Computed values

gas-phase dissociative ionization e⁻ + MoOCl(OtBu) → MoCl(OtBu)⁺ + O + 2 e⁻
functional: ωB97M-V//ωB97X-D3(BJ)
remark: not checked against measurements
thermochemical reaction threshold ΔE(0 K): 13.79 eV

clean copper (100) surface, ordered monolayer of the thiol C2H6S (R-SH → RS* + ½ H2, R = ethyl), coverage 3.94 molecules nm⁻², 1 per surface cell
functional: rev-vdW-DF2
remark: not checked against measurements
substrate work function before coating: 4.81 eV

BaMg2Pb2 (space group #129), cell and coordinates from the r²SCAN meta-GGA
functional: PBEsol + Boltzmann transport with a constant mean free path
remark: not checked against measurements
three-axis average of the transverse orbital MR at a field-mean free path product of 100 T nm: 2.7 %
three-axis average of the transverse orbital MR at a field-mean free path product of 1000 T nm: 120 %
longitudinal orbital magnetoresistance Δρ/ρ at Bℓ = 100 T nm, averaged over three axes: 0.97 %
longitudinal orbital magnetoresistance Δρ/ρ at Bℓ = 1000 T nm, averaged over three axes: 16 %

bare Ir(111) surface, C atom (bonded to 3 H and C) of intact adsorbed Pt(MeCp)Me3, adsorption density 0.98 nm⁻²
functional: PBEsol ΔSCF on r²SCAN+rVV10 geometries
remark: not checked against measurements
core-level C 1s binding-energy shift (relative to C bonded to 3 H and C in gaseous Pt(MeCp)Me3, after adding the adsorbate-free surface's work function): -0.58 eV

non-crystalline InGaZnO4, O atom (bonded to 2 In and 1 Ga at 1.91 to 2.07 Å), pristine structure from quench run 7
functional: LAK on r²SCAN geometries
remark: such values missed their lab check; a learned potential made the glass
¹⁷O quadrupole coupling constant (C_Q): 3.67 MHz

fcc Rh Σ3(112)[1-10] symmetrical tilt grain boundary with W solute, one segregated atom for every 0.71 nm² of boundary
functional: RPBE
remark: only its sign in r2SCAN was checked against measurements
Rice-Wang change in cleavage work per impurity atom (negative when embrittling), impurity at its minimum-energy site on either cleaved surface: -0.28 eV

β-phase Si3N4(0001) with 6.0 nm⁻² OH and 6.0 nm⁻² NH, with 4.0 nm⁻² OH exchanged for Cl, reaction OH(surface) + HCl(g) → Cl(surface) + H2O(g), in-plane supercell area: 1.50 nm2
functional: HSE06//r²SCAN+rVV10
remark: not checked against measurements; the starting surface has a lower form
mean differential reaction energy over the range from zero to this coverage: 0.27 eV
mean energy change of the reaction on going from 2.0 nm⁻² to this coverage: 0.27 eV

gas-phase reaction Ti(NMe2)4 + HF → TiF(NMe2)3 + HNMe2
functional: ωB97M-V//PBE0-D3(BJ)
remark: not checked against measurements
reaction enthalpy at 298 K: -113.5 kJ mol⁻¹
free energy change ΔG for the reaction at 298 K, 1 bar: -122 kJ mol⁻¹
free energy change ΔG for the reaction at 500 K, 1 bar: -129 kJ mol⁻¹
free energy change ΔG for the reaction at 700 K, 1 bar: -135 kJ mol⁻¹